Calculated properties

compound & symmetry & case & functional & remark & computed gap between filled and empty levels [eV] \\
\hline
La4 Mn1 O1 Se6 & P6₃mc & Hf substituting for La (Hf_La) (site 1 of 2), 1 in every 8 substituted & MN15 & doubtful & 1.603 \\
In7 N1 P6 & Cm & Ge substituting for In (Ge_In) (site 3 of 7), 1 in every 21 substituted & SG4 & - & 0.000 \\
Al6Ge5 & R-3c & Au substituting for Ge (6-fold site), 1 in 20 & rMS-RPBEl & - & 0.000 \\
In2 N1 P1 & Cm & neutral vacancy on the In sublattice (V_In) (site 3 of 6), calculated in a cell of 36 atoms & PBEsol & - & 0.000 \\
Hg3 Pb1 Te4 & P4̄3m & Bi substituting for Pb (Bi_Pb), 1 in every 4 substituted & PBEsol & - & 0.000 \\
C2 Ge6 Si5 Sn3 & P1 & In substituting for Sn (In_Sn) (next to 1 C), 1 in every 6 substituted & AM05 & - & 0.000 \\
Sn2Ge7Si3 & Cm & Bi substituting for Sn (next to 3 Ge and 1 Si), 1 in 6 & LDA & - & 0.000 \\
Mg2YBiO6 & R3 & - & HISS & - & 4.155 \\